Computed values

the gas-phase ligand exchange Ga(CH3)3 + Si2H6 → GaH(CH3)2 + CH3SiH2SiH3 by ωB97X-D3(BJ) -> Ga-H distance (new bond in the first product) 1.58 Å, Ga-H Mayer bond order (new bond in the first product) 0.94, Hirshfeld charge on the Ga in the first product 0.47 e, Si-C distance (new bond in the second product) 1.88 Å, Si-C Mayer bond order (new bond in the second product) 1.11, Hirshfeld charge on the Si at the reaction site in the second product 0.23 e
reaction Ru(CH3)Cp(CO)2(g) + 2 H2(g) → Ru(s) + 3 C2H4(g) + 2 CO(g) by ωB97M(2) with measured sublimation enthalpies (remark: the same calculation in ωB97M-V missed its lab check) -> reaction enthalpy at 298 K 1.82 eV
gaseous IrCp(SMe2), name: (cyclopentadienyl)(dimethyl sulfide)iridium by ωB97M-V without VV10//ωB97X-D3(BJ) (remark: a ground state's spin is unsure) -> dipole moment 2.53 D
near-interfacial V_O defect containing 2 added H atoms, a-SiO2 on a-InGaZnO4, 0.7 Å into the a-InGaZnO4 from interface 2 by HSE06 (remark: one site in one model; a lower structure may be missing; the passivant doesn't stay bonded at the defect; includes a wider rearrangement of the stack; an unsure charge correction; its depth differs with its charge; not checked against measurements) -> passivation reaction energy (negative if exothermic) exchanging atoms with H2 molecules (Fermi level at mid-gap of amorphous InGaZnO4) -3.59 eV